{"compound": "gas-phase ion-pair process e⁻ + CH2SiH3 → SiH3⁺ + CH2⁻ + e⁻", "system": "parent molecule: silylmethyl radical", "method": "PBE0-D3(BJ)//ωB97X-D3(BJ)", "remark": "not checked against measurements", "minimum energy thermochemically required for the reaction at 0 K [eV]": 11.76}
{"compound": "reaction Ru(CH3)Cp(CO)2(g) + 6 NH3(g) → Ru(s) + 6 HCN(g) + 2 CO(g) + 10 H2(g)", "method": "RPBE//rev-vdW-DF2", "remark": "this method missed its lab check, putting depositions too far uphill", "reaction energy without zero-point or thermal corrections [eV]": 13.40, "ΔG_rxn (200 °C, each gas at 1 bar) [eV]": 3.99, "ΔG_rxn (300 °C, each gas at 1 bar) [eV]": 2.52, "ΔG_rxn (400 °C, each gas at 1 bar) [eV]": 1.04}
{"compound": "amorphous SiO2 with 4.1 OH per nm²", "system": "reaction OH* + HexSH → C6H13S* + H2O (HexSH = hexanethiol), 1.45 nm² cell, gas at 10 Pa", "method": "transition-state theory on optB88-vdW//r2SCAN+rVV10", "remark": "r2SCAN+rVV10 missed its lab check on sticking probabilities; one patch of a glass that a learned potential made; the slab has a lower form", "log10(net TOF / s⁻¹) at 150 °C, without competing reactions": -6.2, "log10(net TOF / s⁻¹) at 250 °C, without competing reactions": -4.8, "log10(net TOF / s⁻¹) at 350 °C, without competing reactions": -4.3, "log10(net TOF / s⁻¹) at 450 °C, without competing reactions": -3.9}
{"compound": "amorphous In-Ga oxide (In:Ga = 1:2)", "system": "In atom (bonded to 6 O; to 5 O without the defect; 3.79 Å from the defect) at interstitial H (charge -1; as H on metal; nearest metals Ga at 1.5 Å, Ga at 2.2 Å, Ga at 2.8 Å, Ga at 3.1 Å and Ga at 3.7 Å)", "method": "r2SCAN meta-GGA", "remark": "not checked against measurements; a learned potential made the glass; usually not the lowest form at this charge; includes a lasting rearrangement of the glass; without the cell's charged background, about 0.2 eV higher per unit of positive charge; with the core hole its sign may differ", "initial-state indium 1s core-electron binding energy minus its mean value in the film without defects [eV]": 0.01, "initial-state In 1s core-level binding energy shift relative to the same atom in the defect-free structure [eV]": -0.26}
{"compound": "aqueous half-reaction [Fe(NO3)(H2O)5]²⁺ + e⁻ ⇌ [Fe(NO3)(H2O)5]⁺", "system": "ligand, in any protonation state: nitrate", "method": "PBE0-D3(BJ)/SMD//B3LYP-D4 with no outer waters and a literature proton hydration energy", "remark": "the same calculation in ωB97M-V/SMD missed its lab check; the method's mean absolute error on like measurements is 0.38 V", "standard redox potential (vs. SHE) [V]": 1.51}
{"compound": "anatase cell of 12 TiO2 units in which lead replaces 1 of the titanium atoms and 1 oxygen atom is missing", "system": "lowest in energy of the arrangements tried, cell shape and volume relaxed, space group P1, parent anatase cell axes with a ≤ b", "method": "DFT-LDA", "remark": "the same calculation in r2SCAN+rVV10 missed its lab check; the anatase cell is partly reconstructed", "frequency of the soft mode polarized along a [cm-1]": 263, "soft-mode frequency (E ∥ b) [cm-1]": 266, "soft phonon frequency for polarization along c [cm-1]": 272, "a-axis soft-mode contribution normalized to the a-axis ionic dielectric constant": 0.19, "b-axis soft-mode contribution normalized to the b-axis ionic dielectric constant": 0.23, "soft-mode dielectric strength normalised to the sum over all polar phonons (E ∥ c)": 0.12}
{"compound": "aqueous [Mg(NH2OH)(H2O)5]²⁺", "system": "octahedral, singlet, ligand bound by 1 O on N, protonated at amine N; ligand, in any protonation state: hydroxylamine", "method": "B3LYP-D4/C-PCM with no outer waters", "bond length from Mg to the ligand's O on N [Å]": 2.021, "r_min(Mg–O_water) [Å]": 2.090, "longest Mg–water bond distance [Å]": 2.114}
{"compound": "θ-TaN(0001), with a full layer of NH in the places of the next N", "system": "butanethiol adsorbed, in-plane cell area 0.89 nm²", "method": "transition-state theory on rev-vdW-DF2//r2SCAN+rVV10", "remark": "not checked against measurements; a structure isn't fully relaxed; its electronic state is in doubt", "log10(k_des/s⁻¹) for molecular desorption at 150 °C": 12.1}